First-principles data

LDA (VWN) predicts that CdCu2GeSe2S2 in Fmm2 (remark: doubtful: it includes the strain energy of another functional's geometry) has an alloy formation enthalpy from the I-42m parent compounds Cu2CdGeSe4 and Cu2CdGeS4 of 6.830 meV atom⁻¹.
HSE06 gives CdCu2GeSeS3 in Cm (remark: doubtful: it includes the strain energy of another functional's geometry) an alloy formation enthalpy from the I-42m parent compounds Cu2CdGeSe4 and Cu2CdGeS4 of 4.046 meV atom⁻¹.